alpha-VO(SO4) (space group P4/n), start: r²SCAN
functional: DFT (r2SCAN)
Eg (r2SCAN starting point of G0W0): 1.35 eV

MgMo₂O₄ (space group Fd3̄m), start: r²SCAN
functional: DFT (r2SCAN)
Eg (r2SCAN starting point of G0W0): 1.52 eV

LiCrGe₂O₆ (space group C2/c), start: r²SCAN
functional: DFT (r2SCAN)
Eg (r2SCAN starting point of G0W0): 2.67 eV